Calculated properties

* KO(110) surface (space group Cmce), 7.2 Å thick film: r2SCAN theoretical minimum direct band gap 1.919 eV
* Cs2PbZn2S4 (space group C2/m), (010) surface, 8.1 Å film: PBEsol+D3(BJ) theoretical minimum direct band gap 1.782 eV
* monoclinic ZnLiNaSe2 (010) surface (space group #12), 4.0 Å thick: HSE12+SOC theoretical minimum direct band gap 3.630 eV
* Ac$_{2}$S$_{2}$Te(11-20) surface (space group P-3m1), 7.3 Å thick film: TASK theoretical minimum direct band gap 2.881 eV